Simulation summary

Pd2Si (space group P-62m) (0.2 at.% excess Pd) was studied in r2SCAN + transition-state theory with r2SCAN vibrations (remark: this method missed its lab check on diffusion in compounds; the vibrations may not be converged with the k-points; a lower path may exist; may not be converged with the cell's size; the crystal distorts easily, so it may depend on the cell; may be far off, as the crystal is nearly unstable), where its base-10 logarithm of the in-plane (basal) diffusion coefficient of Si for net transport rather than tracer motion, in cm²/s, at 100 °C equals -34.8, its base-10 logarithm of the in-plane (basal) diffusion coefficient of Si for net transport rather than tracer motion, in cm²/s, at 300 °C equals -24.4, its base-10 logarithm of the in-plane (basal) diffusion coefficient of Si for net transport rather than tracer motion, in cm²/s, at 400 °C equals -21.6 and its D0,⟂c(Si), net-transport diffusion coefficient, not tracer equals 8e-06 cm²/s.